First-principles data

orthorhombic CaGa₂Se₂Te₂ in Cccm was studied in AM05, where its direction-averaged hole mass mh (harmonic mean) equals 0.528 mₑ.